According to r2SCAN+rVV10, Re cluster with 3 atoms on Pt(111) (lowest flat-lying form) (remark: the program warned about an electronic state) has a shortest Re-Re distance within the cluster of 2.38 Å, a shortest distance to a surface Pt atom of 2.55 Å, a net Bader charge on the cluster of 1.36 e, a net Hirshfeld spin moment on the cluster of 1.0 μB and an adhesion energy against the free cluster frozen in this shape (positive if bound) of 11.93 eV.

According to r2SCAN+rVV10, a 2-atom Re cluster on bare TaC(100) (lowest flat-lying form) has a shortest Re-Re distance within the cluster of 2.36 Å, a shortest distance to a surface C atom of 1.92 Å, a net Bader charge on the cluster of -0.32 e, a net Hirshfeld spin moment on the cluster of 1.4 μB and an adhesion energy against the free cluster frozen in this shape (positive if bound) of 8.26 eV.